Relaxed structures from a DFT study of interstitial H near the interface of Al2SiO5 on GaN(0001)

They can include metastable forms and reference structures, such as a clean host or a free molecule. Learned potentials proposed many of the starting structures, and made any amorphous part.

A periodic cell (Al30Ga75H5N75O76Si15, charge -1), relaxed in r2SCAN:
276
Lattice="11.4785 0 0 -0.4415 11.47 0 0.5053 -0.5656 23.5528" pbc="T T T"
N 3.528 0.928 0.025
N 4.9 6.283 0.016
N 0.417 1.659 0.082
N 2.667 3.957 0.075
N 8.03 5.548 0.087
N 10.194 7.844 0.084
N 7.153 8.604 0.056
N 0.917 10.134 0.066
N 9.312 10.862 0.083
Ga 8.392 0.714 0.496
Ga 5.331 1.512 0.47
Ga 7.523 3.725 0.536
Ga 3.554 7.534 0.539
Ga 4.472 4.506 0.584
Ga 1.368 5.272 0.64
Ga 9.835 5.988 0.603
Ga 6.637 6.812 0.628
Ga 5.781 9.841 0.58
Ga 2.735 10.572 0.614
Ga 2.193 2.2 0.686
Ga 10.627 2.992 0.655
Ga 0.489 8.333 0.682
Ga 8.857 9.074 0.726
Ga -0.404 11.379 0.73
N 8.418 0.679 2.481
N 5.348 1.442 2.467
N 7.557 3.731 2.514
N 3.563 7.56 2.544
N 5.795 9.88 2.542
N 2.247 2.189 2.614
N 10.642 2.968 2.602
N 4.466 4.49 2.56
N 1.386 5.281 2.593
N 9.784 6.029 2.571
N 6.677 6.802 2.588
N 0.505 8.331 2.611
N 8.892 9.095 2.644
N 2.7 10.621 2.571
N 11.078 11.375 2.646
Ga 6.664 0.188 3.17
Ga 3.601 0.927 3.196
Ga 8.863 2.458 3.173
Ga 5.792 3.222 3.156
Ga 2.711 3.989 3.2
Ga 11.099 4.757 3.213
Ga 8.004 5.515 3.174
Ga 4.896 6.283 3.165
Ga 1.833 7.054 3.231
Ga 10.219 7.806 3.233
Ga 7.104 8.586 3.205
Ga 4.025 9.337 3.178
Ga 0.949 10.113 3.246
Ga 9.297 10.892 3.227
Ga 0.485 1.696 3.252
N 6.684 0.179 5.133
N 8.889 2.453 5.13
N 5.8 3.222 5.119
N 8.015 5.513 5.135
N 4.909 6.281 5.127
N 4.033 9.346 5.142
N 3.597 0.929 5.157
N 0.507 1.688 5.199
N 2.711 3.978 5.157
N 11.11 4.749 5.159
N 1.831 7.053 5.177
N 10.231 7.821 5.179
N 7.119 8.587 5.156
N 0.951 10.118 5.191
N 9.328 10.886 5.171
Ga 11.537 -0.094 5.833
Ga 8.449 0.684 5.796
Ga 5.358 1.451 5.779
Ga 2.278 2.203 5.819
Ga 10.653 2.968 5.787
Ga 7.565 3.726 5.761
Ga 4.477 4.5 5.769
Ga 1.399 5.261 5.79
Ga 9.785 6.026 5.771
Ga 6.674 6.788 5.753
Ga 3.607 7.558 5.787
Ga 0.524 8.334 5.822
Ga 8.89 9.094 5.786
Ga 5.793 9.861 5.78
Ga 2.721 10.617 5.816
N 8.476 0.679 7.746
N 5.358 1.456 7.727
N 10.672 2.966 7.734
N 7.578 3.719 7.713
N 4.477 4.498 7.722
N 1.413 5.261 7.732
N 9.812 6.028 7.711
N 6.682 6.784 7.698
N 3.619 7.55 7.731
N 8.909 9.091 7.734
N 5.802 9.862 7.731
N 11.543 -0.101 7.795
N 2.282 2.198 7.79
N 0.553 8.35 7.772
N 2.725 10.612 7.778
Ga 6.694 0.189 8.337
Ga 8.03 5.521 8.292
Ga 10.254 7.82 8.34
Ga 7.135 8.566 8.333
Ga 3.619 0.915 8.416
Ga 0.499 1.691 8.403
Ga 8.915 2.466 8.381
Ga 5.801 3.242 8.364
Ga 2.726 4.002 8.406
Ga 11.135 4.746 8.354
Ga 4.925 6.269 8.384
Ga 1.865 7.037 8.385
Ga 4.044 9.315 8.405
Ga 9.33 10.857 8.428
Ga 0.97 10.133 8.466
N 8.065 5.534 10.211
N 6.699 0.215 10.257
N 8.937 2.479 10.341
N 5.805 3.261 10.312
N 11.157 4.739 10.294
N 4.934 6.246 10.334
N 1.878 7.024 10.313
N 10.298 7.818 10.267
N 7.136 8.55 10.261
N 3.631 0.906 10.388
N 0.489 1.69 10.362
N 2.72 4.007 10.377
N 4.054 9.28 10.35
N 9.306 10.841 10.41
N 0.972 10.169 10.473
Ga 9.83 6.043 10.807
Ga 5.831 9.857 10.848
Ga 5.401 1.459 10.934
Ga 2.276 2.201 10.893
Ga 7.591 3.791 10.855
Ga 6.712 6.767 10.863
Ga 0.573 8.314 10.913
Ga 8.432 0.692 10.957
Ga 10.69 3.007 11.007
Ga 4.486 4.506 11.048
Ga 1.392 5.287 11.019
Ga 8.893 8.998 10.992
Ga 11.485 -0.066 11.059
Ga 3.626 7.503 11.08
Ga 2.81 10.571 11.11
H 8.981 8.571 12.456
O 9.809 5.75 12.627
O 6.863 6.393 12.642
O 6.095 10.246 12.552
O 2.244 2.103 12.748
O 7.602 3.828 12.714
O 1.031 8.201 12.689
O 8.376 1.056 12.818
O 5.493 1.807 12.793
O 3.607 7 12.84
O 11.122 0.381 12.915
O 11.11 3.17 12.893
O 4.183 4.141 12.915
O 1.114 5.442 12.925
O 3.356 10.354 12.853
Al 7.152 2.234 13.401
Al 0.635 1.806 13.543
Al 8.254 5.427 13.47
Al 3.888 2.229 13.594
Al 10.999 4.838 13.613
Al 2.223 6.578 13.776
Al 9.542 0.174 13.887
Si 6.528 10.046 14.05
O 8.219 10.06 13.973
Si 0.643 8.824 14.12
Al 6.382 7.018 14.245
Si 2.92 10.765 14.34
O 10.585 8.75 14.417
O 1.349 10.244 14.392
Si 4.333 4.725 14.457
O 3.502 0.856 14.573
O 9.261 4.459 14.65
O 8.158 6.967 14.591
O 6.029 8.631 14.631
O 5.63 5.558 14.823
Al 8.919 8.563 14.803
O 6.506 -0.255 15.024
O 1.399 7.627 15.027
O 7.312 2.396 15.059
O 4.157 3.21 15.124
O 3.017 5.489 15.103
O 0.861 1.792 15.218
O 11.313 5.457 15.417
O 9.81 0.742 15.461
O 3.615 10.257 15.788
Si 9.867 4.835 16.092
O 8.741 9.267 16.328
Al 0.478 6.858 16.386
Si 6.841 2.426 16.55
Al 5.722 -0.342 16.567
Al 1.203 0.882 16.59
O 5.451 1.541 16.795
Al 3.793 2.48 16.826
O 10.272 3.471 16.906
O 0.881 10.62 16.885
Al 2.966 5.129 17.044
O 9.357 6.059 16.955
Al 9.598 1.227 17.055
O 1.944 3.553 17.122
O 6.867 3.882 17.134
O 2.842 1.015 17.279
O 11.258 8.165 17.281
Al 2.765 10.634 17.358
O 7.904 1.589 17.533
O 1.621 6.227 17.525
O 3.985 6.646 17.633
O 6.709 10.386 17.595
O 4.28 4.007 17.657
Si 8.214 9.684 17.735
Al 0.358 3.288 17.775
O 11.41 1.391 17.907
Si 0.496 9.411 17.934
O 6.604 6.208 18.096
O 4.327 10.812 18.139
O 9.506 -0.332 18.211
O 2.118 9.057 18.19
Al 8.34 6.601 18.304
Al 5.873 4.437 18.479
Al 2.602 7.36 18.648
Si 5.211 6.971 18.746
O 8.423 8.37 18.673
O 5.767 8.461 18.82
Al 5.632 10.151 19.097
O 11.322 10.133 19.191
Al 10.854 0.106 19.271
O 11.406 4.046 19.3
Al 7.559 1.788 19.363
O 8.905 5.269 19.392
O 9.227 2.491 19.473
O 6.326 3.022 19.58
H 3.979 7.692 19.625
Si 9.817 4.032 19.718
O 5.104 5.586 19.763
O 7.096 0.112 19.948
O 1.865 6.955 20.153
O 10.68 0.85 20.923
O 5.289 10.018 20.999
O 1.677 -0.382 21.319
O 7.631 2.008 21.324
O 1.434 2.544 21.314
O 4.623 2.682 21.337
O 9.279 7.327 21.316
O 7.961 9.838 21.325
Si 6.247 3.027 21.424
O 10.111 3.736 21.351
O 2.262 4.74 21.363
O 6.206 7.533 21.38
O 2.851 9.077 21.402
Al 9.409 2.088 21.536
Al 5.543 5.881 21.539
O 11.59 5.972 21.525
O 0.134 8.641 21.496
Si 6.679 10.791 21.458
Al 0.43 4.207 21.556
O 6.7 4.565 21.563
Si 2.331 6.367 21.564
Al 4.513 8.488 21.621
O 3.934 6.736 21.683
Al 7.811 8.134 21.708
Al 0.807 0.997 21.785
Al 3.052 3.223 21.768
Si 1.426 9.583 21.84
Si 10.766 7.3 21.872
H 3.973 0.341 22.557
H 8.478 4.996 22.619
H 9.835 10.216 22.617
N 7.108 -0.348 23.236
N 9.413 1.905 23.438
N 6.275 2.703 23.407
N 2.201 6.514 23.433
N 11.652 4.142 23.531
N 4.554 8.766 23.544

A periodic cell (Al30Ga75H5N75O76Si15, charge +1), relaxed in r2SCAN:
276
Lattice="11.4785 0 0 -0.4415 11.47 0 0.5053 -0.5656 23.5528" pbc="T T T"
N 3.603 0.953 0.043
N 7.257 8.634 0.049
N 0.485 1.693 0.068
N 2.711 3.997 0.103
N 8.093 5.579 0.083
N 10.299 7.869 0.071
N 1.011 10.165 0.053
N 9.4 10.899 0.087
Ga 8.477 0.751 0.505
Ga 5.4 1.519 0.509
Ga 7.593 3.76 0.56
Ga 4.526 4.548 0.595
Ga 1.437 5.334 0.649
Ga 9.888 6.037 0.631
Ga 6.713 6.855 0.633
Ga 3.647 7.56 0.552
Ga 5.865 9.855 0.575
Ga 2.831 10.584 0.61
Ga 2.259 2.221 0.702
Ga 10.706 3.029 0.665
Ga 0.602 8.359 0.667
Ga 8.954 9.107 0.732
Ga -0.314 11.408 0.73
N 8.49 0.711 2.489
N 5.415 1.469 2.49
N 7.618 3.763 2.526
N 3.632 7.584 2.548
N 5.865 9.902 2.542
N 2.31 2.216 2.628
N 10.709 3.003 2.61
N 4.529 4.522 2.565
N 1.444 5.32 2.599
N 9.843 6.063 2.586
N 6.742 6.833 2.592
N 0.579 8.357 2.603
N 2.774 10.641 2.572
N -0.327 11.402 2.649
N 8.966 9.122 2.65
Ga 6.735 0.208 3.177
Ga 3.663 0.948 3.208
Ga 8.929 2.489 3.185
Ga 5.852 3.251 3.171
Ga 2.768 4.021 3.206
Ga 11.16 4.791 3.23
Ga 8.063 5.549 3.193
Ga 4.964 6.313 3.182
Ga 1.901 7.088 3.248
Ga 10.292 7.84 3.246
Ga 7.176 8.616 3.217
Ga 4.098 9.362 3.188
Ga 9.369 10.919 3.236
Ga 0.547 1.722 3.264
Ga 1.021 10.137 3.25
N 6.742 0.2 5.143
N 8.944 2.48 5.145
N 5.854 3.249 5.134
N 4.965 6.311 5.144
N 3.651 0.949 5.171
N 0.557 1.712 5.215
N 2.76 4.009 5.169
N 11.161 4.779 5.18
N 8.069 5.544 5.155
N 1.887 7.084 5.196
N 10.288 7.849 5.196
N 7.178 8.613 5.173
N 4.091 9.369 5.157
N 1.007 10.139 5.203
N 9.386 10.907 5.186
Ga 11.592 -0.074 5.844
Ga 8.504 0.706 5.802
Ga 5.415 1.472 5.783
Ga 2.331 2.227 5.819
Ga 10.705 2.996 5.799
Ga 7.619 3.755 5.773
Ga 4.53 4.53 5.775
Ga 1.451 5.294 5.806
Ga 9.836 6.059 5.793
Ga 6.727 6.818 5.774
Ga 3.661 7.587 5.808
Ga 0.574 8.36 5.844
Ga 8.946 9.117 5.811
Ga 5.848 9.885 5.798
Ga 2.775 10.634 5.829
N 5.408 1.472 7.736
N 7.624 3.747 7.733
N 4.522 4.528 7.732
N 9.85 6.06 7.744
N 6.721 6.809 7.728
N 11.586 -0.087 7.821
N 8.522 0.698 7.758
N 2.324 2.217 7.798
N 10.714 2.991 7.757
N 1.453 5.297 7.76
N 3.659 7.58 7.76
N 0.585 8.371 7.805
N 8.951 9.107 7.774
N 5.843 9.883 7.758
N 2.766 10.625 7.803
Ga 8.068 5.55 8.317
Ga 6.744 0.207 8.352
Ga 3.666 0.933 8.405
Ga 0.54 1.708 8.398
Ga 8.952 2.482 8.383
Ga 5.842 3.263 8.354
Ga 2.77 4.025 8.387
Ga 11.17 4.777 8.364
Ga 4.961 6.299 8.403
Ga 1.907 7.077 8.414
Ga 10.296 7.843 8.395
Ga 7.17 8.59 8.366
Ga 4.09 9.339 8.442
Ga 9.366 10.878 8.445
Ga 1.011 10.145 8.487
N 8.089 5.558 10.249
N 6.75 0.233 10.284
N 5.831 3.274 10.305
N 11.183 4.767 10.323
N 7.154 8.571 10.305
N 3.669 0.923 10.385
N 0.521 1.697 10.381
N 8.963 2.491 10.355
N 2.756 4.022 10.363
N 4.951 6.275 10.367
N 1.913 7.072 10.36
N 10.334 7.832 10.351
N 4.088 9.307 10.407
N 9.331 10.86 10.445
N 1.004 10.171 10.523
Ga 2.317 2.217 10.848
Ga 7.611 3.801 10.849
Ga 5.442 1.474 10.916
Ga 9.844 6.051 10.863
Ga 6.73 6.786 10.901
Ga 5.868 9.889 10.902
Ga 8.47 0.72 11.003
Ga 10.711 3.019 10.966
Ga 4.521 4.521 11.019
Ga 1.448 5.312 10.968
Ga 0.611 8.331 11.011
Ga 8.91 9.018 11.03
Ga 11.513 -0.067 11.052
Ga 3.662 7.526 11.144
Ga 2.84 10.606 11.116
H 8.901 8.628 12.506
O 6.039 10.359 12.614
O 2.286 2.095 12.725
O 7.58 3.819 12.695
O 9.794 5.682 12.711
O 6.811 6.376 12.688
O 5.512 1.795 12.794
O 8.434 1.095 12.91
O 11.126 3.162 12.899
O 4.185 4.14 12.896
O 1.175 5.487 12.872
O 3.567 7.057 12.928
O 1.041 8.221 12.859
O 3.281 10.484 12.91
O 11.151 0.367 12.954
Al 0.666 1.802 13.441
Al 7.157 2.263 13.44
Al 3.944 2.28 13.513
Al 11.14 4.844 13.49
Al 8.186 5.423 13.492
Al 2.091 6.738 13.794
Al 9.58 0.146 13.929
Si 6.46 10.076 14.104
O 8.152 10.121 14.079
Al 6.324 7.005 14.298
Si 0.511 8.856 14.274
Si 4.191 4.775 14.424
O 10.431 8.939 14.356
Si 2.874 10.792 14.409
O 3.456 0.935 14.642
O 8.113 6.999 14.621
O 5.966 8.634 14.611
O 1.317 10.254 14.553
O 8.748 4.429 14.836
O 5.49 5.571 14.856
Al 8.808 8.605 14.856
O 7.096 2.389 15.113
O 3.873 3.25 15.102
O 2.887 5.541 15.103
O 6.495 -0.291 15.168
O 0.999 1.701 15.151
O 1.039 7.554 15.179
O 11.208 5.165 15.28
O 10.079 0.657 15.566
O 3.592 10.264 15.818
Al 2.667 1.999 15.954
Si 9.752 4.684 15.993
Al 0.444 0.413 16.287
Al 11.515 6.66 16.538
O 8.614 9.144 16.458
Si 6.525 2.392 16.582
Al 5.644 -0.36 16.673
O 11.368 10.216 16.664
O 5.275 1.4 16.84
O 10.105 3.264 16.763
O 1.827 3.378 16.926
Al 2.791 5.039 16.947
O 9.661 6.036 16.916
O 2.23 0.576 17.023
Al 9.441 1.382 17.065
O 6.362 3.868 17.175
O 1.467 6.088 17.422
Al 2.7 10.569 17.376
O 7.74 1.651 17.522
Al 11.711 3.104 17.647
O 3.892 6.645 17.66
O 6.716 6.795 17.681
O 11.113 7.859 17.762
O 6.515 10.143 17.759
O 11.22 1.325 17.853
Si 8.115 9.676 17.851
O 1.885 9.079 17.965
Si 0.178 9.33 17.955
O 3.834 4.074 18.168
Al 8.434 6.737 18.219
O 4.178 10.796 18.24
O 9.323 -0.303 18.253
H 3.412 3.22 18.302
Al 2.357 7.34 18.391
Si 5.332 6.946 18.491
Al 5.585 4.134 18.685
O 8.398 8.437 18.866
O 11.314 4.084 19.012
O 8.837 5.299 19.249
O 4.985 8.341 19.248
Al 5.436 10.09 19.241
O 11.284 10.197 19.242
Al 10.734 0.114 19.267
Al 7.542 1.743 19.397
O 9.174 2.544 19.404
Si 9.795 4.082 19.611
O 5.448 5.669 19.559
O 6.221 2.845 19.66
O 7.077 0.104 19.974
O 2.091 7.015 20.019
O 10.698 0.914 20.901
O 5.354 10.044 21.099
O 10.191 3.816 21.233
O 1.772 -0.341 21.314
O 7.697 2.01 21.344
O 1.439 2.599 21.317
O 2.343 4.76 21.307
O 9.403 7.315 21.306
O 8.055 9.888 21.341
O 4.627 2.653 21.42
O 6.358 7.543 21.37
O 2.936 9.061 21.368
Al 9.468 2.16 21.546
Si 6.264 2.965 21.543
O 6.706 4.512 21.506
Al 5.684 5.918 21.52
O 0.317 6.057 21.465
Si 2.423 6.396 21.474
O 4.059 6.709 21.499
O 0.244 8.677 21.47
Si 6.762 10.823 21.491
Al 0.492 4.264 21.624
Al 4.616 8.463 21.564
Al 7.948 8.167 21.695
Al 0.85 1.017 21.762
Al 3.07 3.244 21.814
Si 1.533 9.621 21.829
Si 10.889 7.341 21.866
H 4.054 0.383 22.576
H 8.56 5.034 22.615
H 9.914 10.254 22.621
N 7.194 -0.315 23.262
N 9.49 1.963 23.438
N 6.334 2.718 23.427
N 2.328 6.553 23.374
N 11.707 4.2 23.535
N 5.489 5.747 23.54
N 4.641 8.766 23.515

A periodic cell (Al30Ga75H5N75O76Si15, charge -1), relaxed in r2SCAN:
276
Lattice="11.4785 0 0 -0.4415 11.47 0 0.5053 -0.5656 23.5528" pbc="T T T"
N 3.564 0.94 0.042
N 0.438 1.685 0.038
N 0.987 10.176 0.029
N 2.665 3.977 0.083
N 8.035 5.582 0.096
N 10.263 7.868 0.07
N 7.213 8.672 0.075
N 9.363 10.896 0.097
Ga 7.53 3.751 0.542
Ga 3.65 7.565 0.529
Ga 8.41 0.713 0.553
Ga 5.359 1.484 0.56
Ga 10.64 3.018 0.629
Ga 4.475 4.525 0.576
Ga 1.388 5.323 0.599
Ga 9.848 6.032 0.605
Ga 6.679 6.88 0.615
Ga 0.56 8.377 0.643
Ga 5.823 9.892 0.584
Ga 2.811 10.566 0.577
Ga 2.218 2.209 0.676
Ga 8.925 9.105 0.727
Ga -0.348 11.404 0.706
N 8.455 0.702 2.52
N 5.374 1.468 2.521
N 7.574 3.758 2.509
N 4.494 4.518 2.544
N 3.61 7.582 2.523
N 2.747 10.638 2.547
N 2.272 2.211 2.603
N 10.667 2.995 2.579
N 1.412 5.319 2.562
N 9.808 6.062 2.566
N 6.708 6.837 2.575
N 0.55 8.36 2.578
N 8.937 9.123 2.645
N 5.827 9.904 2.554
N -0.357 11.401 2.625
Ga 6.698 0.204 3.191
Ga 3.619 0.944 3.198
Ga 0.51 1.723 3.236
Ga 8.892 2.489 3.17
Ga 5.814 3.254 3.168
Ga 2.731 4.019 3.173
Ga 11.128 4.786 3.188
Ga 8.029 5.548 3.163
Ga 4.934 6.309 3.158
Ga 1.873 7.084 3.207
Ga 10.264 7.837 3.218
Ga 7.143 8.62 3.197
Ga 4.065 9.361 3.174
Ga 0.994 10.14 3.221
Ga 9.344 10.917 3.228
N 6.715 0.207 5.145
N 8.917 2.487 5.123
N 5.827 3.255 5.121
N 2.737 4.01 5.131
N 11.139 4.778 5.135
N 8.041 5.544 5.121
N 4.94 6.311 5.117
N 7.153 8.618 5.148
N 4.064 9.375 5.136
N 3.622 0.957 5.152
N 0.533 1.719 5.18
N 1.865 7.085 5.153
N 10.265 7.852 5.162
N 0.985 10.15 5.167
N 9.364 10.916 5.169
Ga 9.814 6.057 5.748
Ga 6.706 6.822 5.741
Ga 11.573 -0.063 5.819
Ga 8.482 0.715 5.789
Ga 5.384 1.48 5.773
Ga 2.303 2.237 5.801
Ga 10.682 2.999 5.769
Ga 7.594 3.76 5.754
Ga 4.499 4.532 5.756
Ga 1.427 5.293 5.765
Ga 3.637 7.591 5.776
Ga 0.556 8.368 5.797
Ga 8.922 9.123 5.776
Ga 5.825 9.887 5.778
Ga 2.751 10.645 5.806
N 8.504 0.712 7.737
N 5.386 1.487 7.717
N 10.699 2.994 7.713
N 7.606 3.752 7.702
N 4.499 4.529 7.704
N 1.437 5.296 7.707
N 9.835 6.061 7.686
N 6.71 6.821 7.684
N 3.646 7.592 7.718
N 0.577 8.39 7.742
N 8.934 9.121 7.724
N 5.831 9.892 7.727
N 11.573 -0.065 7.779
N 2.307 2.234 7.768
N 2.754 10.651 7.764
Ga 6.722 0.219 8.328
Ga 5.826 3.275 8.346
Ga 11.156 4.776 8.323
Ga 8.055 5.556 8.274
Ga 10.284 7.851 8.316
Ga 7.161 8.6 8.334
Ga 3.645 0.957 8.4
Ga 0.528 1.727 8.388
Ga 8.945 2.499 8.367
Ga 2.747 4.035 8.387
Ga 4.951 6.302 8.356
Ga 1.884 7.078 8.352
Ga 4.072 9.362 8.398
Ga 0.999 10.168 8.444
Ga 9.359 10.889 8.408
N 8.082 5.569 10.191
N 10.328 7.846 10.239
N 6.731 0.243 10.251
N 0.521 1.725 10.349
N 8.967 2.511 10.328
N 5.828 3.294 10.287
N 11.166 4.763 10.255
N 4.956 6.282 10.295
N 1.888 7.075 10.273
N 7.16 8.588 10.269
N 4.079 9.348 10.347
N 3.661 0.958 10.366
N 2.733 4.043 10.356
N 1.002 10.21 10.443
N 9.334 10.875 10.386
Ga 7.612 3.821 10.828
Ga 9.852 6.072 10.777
Ga 8.464 0.728 10.934
Ga 5.436 1.494 10.916
Ga 2.302 2.239 10.893
Ga 6.726 6.796 10.85
Ga 0.594 8.36 10.899
Ga 5.861 9.899 10.868
Ga 11.517 -0.035 11.024
Ga 10.721 3.037 10.996
Ga 4.507 4.546 11.018
Ga 1.397 5.332 10.959
Ga 3.647 7.555 11.004
Ga 8.932 9.028 10.968
Ga 2.827 10.635 11.099
H 9.081 8.633 12.433
O 9.803 5.761 12.589
O 6.852 6.395 12.626
O 6.066 10.307 12.585
O 7.629 3.834 12.683
O 1.037 8.33 12.683
O 8.407 1.048 12.813
O 5.554 1.803 12.783
O 2.295 2.058 12.76
O 1.047 5.55 12.816
O 3.612 7.12 12.752
O 11.153 0.373 12.879
O 11.159 3.18 12.891
O 4.24 4.139 12.852
O 3.322 10.622 12.873
Al 7.204 2.256 13.399
Al 8.252 5.446 13.428
Al 3.957 2.288 13.53
Al 0.66 1.79 13.556
Al 11.004 4.865 13.575
Al 2.223 6.639 13.655
Al 9.576 0.098 13.809
O 8.224 9.997 13.968
Si 0.665 8.89 14.147
Si 6.539 10.02 14.059
Al 6.378 7.011 14.244
Si 4.273 4.794 14.412
Si 2.926 10.881 14.399
O 10.601 8.852 14.451
O 1.39 10.295 14.486
O 9.228 4.497 14.617
O 8.166 6.973 14.555
O 5.983 8.617 14.602
O 3.644 0.984 14.726
O 2.902 5.49 14.809
O 5.589 5.588 14.816
Al 8.947 8.538 14.825
O 1.417 7.642 14.98
O 6.607 -0.332 15.132
O 7.326 2.492 15.069
O 4.237 3.258 15.055
O 0.893 1.678 15.216
O 9.785 0.618 15.4
O 11.284 5.435 15.38
O 3.623 10.274 15.805
Si 9.815 4.871 16.067
Al 0.605 6.747 16.308
O 8.668 9.105 16.401
Al 3.997 2.13 16.451
Si 6.89 2.393 16.561
Al 5.272 10.921 16.606
Al 1.232 1.182 16.804
O 5.588 1.378 16.773
O 10.017 3.507 16.907
Al 9.505 0.827 17.014
O 9.326 6.069 16.979
O 0.825 10.752 17.048
O 11.358 8.081 17.192
O 2.932 0.976 17.263
O 6.681 3.776 17.322
O 1.379 3.05 17.44
Al 2.703 10.622 17.381
O 7.959 1.541 17.52
O 1.586 5.958 17.525
O 4.038 3.568 17.626
O 6.517 9.942 17.677
O 3.949 6.788 17.84
O 6.643 6.792 17.777
Si 8.104 9.482 17.806
Al 2.464 4.377 17.916
Si 0.446 9.389 17.901
O 11.059 1.254 18.011
Al 11.254 3.098 18.019
O 2.062 8.996 18.163
O 4.27 10.732 18.177
O 8.891 10.939 18.237
Al 8.313 6.63 18.299
Al 2.426 7.239 18.532
Al 5.501 3.987 18.593
Si 5.319 6.93 18.645
O 8.41 8.33 18.874
O 11.165 9.951 19.189
Al 5.494 10.088 19.242
Al 10.679 -0.099 19.338
Al 7.461 1.642 19.289
O 11.09 4.069 19.437
H 2.659 4.484 19.456
O 8.64 5.338 19.499
O 5.085 8.341 19.503
O 5.401 5.512 19.581
O 7.086 -0.012 19.744
O 8.939 2.562 19.71
O 6.148 2.712 19.697
Si 9.526 4.122 19.939
O 1.984 6.978 20.164
O 10.611 0.809 20.914
O 5.341 10.2 21.157
O 1.682 -0.376 21.251
O 1.319 2.594 21.288
O 9.335 7.539 21.327
O 4.488 2.581 21.416
O 11.411 5.958 21.392
O 6.399 7.479 21.409
O 2.954 9.083 21.364
O 8.002 10.057 21.375
Si 7.173 -0.395 21.488
O 7.472 1.51 21.458
Si 6.115 2.826 21.538
O 9.916 3.746 21.515
O 6.686 4.34 21.519
O 2.182 4.797 21.528
Al 5.729 5.834 21.511
O 4.106 6.68 21.489
Al 4.668 8.5 21.484
O 0.27 8.618 21.482
Al 9.317 2.016 21.563
Al 0.322 4.255 21.569
Si 2.503 6.396 21.557
Al 0.783 0.995 21.737
Al 7.882 8.318 21.727
Al 2.943 3.241 21.778
Si 1.526 9.601 21.801
Si 10.807 7.346 21.852
H 4.054 0.385 22.574
H 8.527 5.012 22.63
H 9.845 10.27 22.631
N 7.143 -0.34 23.364
N 6.26 2.667 23.423
N 2.309 6.585 23.382
N 9.401 1.905 23.456
N 11.651 4.189 23.532
N 5.472 5.714 23.521
N 4.628 8.755 23.487
